Computed values

compound; symmetry; system; method; result
Mo2FeO6; P4_2/mnm; -; r2SCAN+U; "degree of spin polarisation of a current flowing in the best direction 0.0 %; maximum altermagnetic splitting ΔE_max 0.00 eV; average altermagnetic spin splitting 0.000 eV; energy of the lowest non-altermagnetic order relative to the lowest altermagnetic order -38.4 meV per magnetic atom"
SrMnTeO6; P312; -; DFT (r2SCAN); E_f -2.05 eV per atom
Al2MgGd2Li; C2/m; -; DFT (r2SCAN); "maximum magnetic moment on an individual atom 7.50 μ_B; saturation magnetic polarisation Js 0.00 T; magnitude of the spin polarization at the Fermi level 0.0 %; energy change from FM to the most stable non-FM ordering -64 meV per magnetic atom"
La3TiAu2Bi3; P63/mcm; -; r2SCAN+rVV10; "shear modulus of elasticity 28 GPa; Young modulus 73 GPa"
TiZrGe; I4/mmm; -; DFT (r2SCAN); "maximum magnetic moment on an individual atom 0.76 μ_B; saturation magnetic polarisation Js 0.00 T; magnitude of the spin polarization at the Fermi level 0.0 %; energy change from FM to the most stable non-FM ordering -9 meV per magnetic atom"
RbCrS2O8; P-3; -; r2SCAN+U; density 3.27 g cm⁻³
Be2Sc2C2O; R-3m; -; DFT (r2SCAN); theoretical direct gap Eg^dir 1.44 eV
NiCoMnZr; F-43m; -; DFT (r2SCAN); theoretical bandgap energy 0.00 eV
CsCrZrF7; Amm2; -; r2SCAN+U; "maximum magnetic moment on an individual atom 3.21 μ_B; saturation magnetic polarisation Js 0.00 T; energy change from FM to the most stable non-FM ordering -6 meV per magnetic atom"
RhNb7; I4/mcm; -; DFT-PBE; net magnetization 0.00 μ_B/atom
V2RbCsF6; Fm-3m; element: V; a learned potential, harmonic, on a structure that the potential relaxed and DFT didn't; "MLIP-predicted lowest ω_opt(Γ) (< 0 if imaginary) 94 cm-1; highest Γ-point phonon frequency without LO-TO splitting (machine-learning potential) 485 cm-1; phonon ω_min over cell-doubling q (ML potential, < 0 if imaginary) 77 cm-1; most negative phonon frequency (MLIP, 0 if no imaginary modes) 0 cm-1; highest phonon wavenumber calculated with a machine-learning force field 487 cm-1; average vibrational frequency calculated with a machine-learned force field 229 cm-1"
BeYTlBr7; P-3; -; r2SCAN+rVV10; net magnetization 0.00 μ_B/atom